Calculated properties

r²SCAN predicts that SrMo₂O₇ in P2₁/c has a bulk modulus of 25 GPa.

Boltzmann equation in r²SCAN, with Sr's mass set to 40.1 gives Sr₃Zn₃Sb₄ in I4̄3d (temperature: 300, mass of: Sr, mass: 40.1) a mean width of the phonons, as a share of their frequency, at 300 K by the Boltzmann equation in r2SCAN, with one element's mass changed of 2.51 %.